Calculated properties

Crystal  Symmetry  Case  Functional  Bulk modulus [GPa]  expt.
intermetallic V2Rh  C2/m  -  DFT-PBEsol  231  -
Ti6NiPt  Pm-3  1 + 1 superlattice  PET-OMat-S (machine-learned potential)  140  -
B8 AlAs  -  -  DFT (LDA)  93  bulk modulus = 73 GPa (NiAs type, high-pressure phase, extrapolated to zero pressure, EDXD)
Ta2WFe  P4/mmm  -  DFT-PBEsol  247  -
TiNbAl2  P4/mmm  2 + 2 superlattice  BEEF-vdW  130  -
ordered Zr0.5Ti0.5Al3  P4/nmm  m/n superlattice, m = 2, n = 2  DFT (LDA)  114  -
intermetallic HfCr2  Fd-3m  -  PET-OMat-S (machine-learned potential)  185  -
Cr4CoNiB4  Pmmm  1 + 1 superlattice  MACE-MPA-0 (machine-learned potential)  292  -
CuAu-ordered CuInS2  -  -  PBEsol+D3(BJ)  83  CuInS2 (chalcopyrite, I-42d): bulk modulus = 71.1 GPa
intermetallic Mn2CoNi  Cmmm  -  MEAM (force field)  167  -
strontium oxide SrO  P63/mmc  -  rigid-ion Morse (force field)  73  SrO (Fm-3m): bulk modulus = 89.28 GPa (298 K, isothermal)
CsRbMgCdSb2  Pmm2  1 + 1 superlattice  PET-OMAD-S (machine-learned potential)  19  -